Computed values

1. a-InGaZnO4 (cooling rate 270 K/ps), O atom (neighbours Ga at 2.01 Å (which has 5 O), In at 2.11 Å (5 O), In at 2.17 Å (6 O); 2.05 Å from the defect) at an O vacancy (charge +2; the missing O was bonded to 3 In and 1 Ga; nearest metals In at 2.0 Å, In at 2.2 Å, Ga at 2.8 Å, In at 2.8 Å and In at 3.5 Å): HSE06 on r2SCAN geometries (remark: such values missed their lab check; a learned potential made the glass; the structure isn't a minimum in HSE06; includes a lasting rearrangement of the glass) ¹⁷O quadrupolar coupling constant C_Q 7.35 MHz, asymmetry η_Q of the quadrupole coupling tensor 0.08